Simulation summary

| crystal | space group | case | method | remark | result |
|---|---|---|---|---|---|
| IrO₃₃Pb₂₇Ti₂ | #1 | - | r²SCAN+rVV10 | the magnetic order is undecided | total magnetic moment per atom 0.02 μB/atom |
| HfZn15Sn16Sb16P16 | P1 | - | r²SCAN+rVV10 | - | enthalpy of formation -0.13 eV atom⁻¹ |
| CoEr₆Te₂(011) surface | #38 | - | r2SCAN | on the first side of (011), with the saddle 0.30 eV below the gas | E_a(NH₃(g) dissociative adsorption, r2SCAN) 0.00 eV |
| MnCo3 | Pmmn | - | r2SCAN | - | enthalpy of formation 0.07 eV atom⁻¹ |
| AlCHf₃ | #63 | - | r2SCAN | - | degree of elongation of the equilibrium particle shape 1.06; equilibrium morphology flatness 1.11; percentage of total facet area from the dominant form in the equilibrium morphology 34 %; weighted surface energy γ̄ (Wulff shape) 2.17 J/m2; nanoparticle formation energy (size 5 nm) -0.381 eV atom⁻¹; Wulff shape sphericity Ψ 0.93 |
| HfNb2C2 | R3m | - | r2SCAN | - | enthalpy of formation -0.74 eV atom⁻¹ |
| S₃Tl₃Y | #11 | - | r²SCAN+rVV10 | - | calculated E_gap 1.22 eV |
| Ag16CdB15Se32 | I-4 | (103) surface | r2SCAN | - | surface energy per unit area 0.28 J/m2 |
| Sc₆Se₅Te | #12 | - | r2SCAN | - | enthalpy of formation -1.71 eV atom⁻¹ |
| AlCTi₂ MAX phase | #194 | - | r2SCAN | - | total magnetic moment per atom 0.00 μB/atom |
| Nb₂O₇Th | #63 | neutral vacancy on the O sublattice, O-rich | r2SCAN | - | E_form 3.64 eV |
| Ca₅Sb₃ | #193 | - | r²SCAN+rVV10 | the magnetic order is undecided | largest atom-resolved magnetic moment 0.07 Bohr magnetons; net magnetization 0.05 T; magnitude of the spin polarization at the Fermi level 22 % |